crystal  symmetry  case  functional  remark  result
RuCuAl4  I422  Cd substituting for Al, 25% Cd  PBEsol  doubtful: the cells may differ in a second way, such as a distortion that only some of them made, so their differences needn't come from the stated change  lattice parameter a 6.168 Å; c 5.465 Å; average of the 15 shortest interatomic distances from the doping site 3.244 Å; relative change in mean atomic volume 14.72 %
WSSe  P-3m1  ultrathin sheet, 2 layers  r2SCAN  -  harmonic mean of the directional hole effective masses 1.184 m_0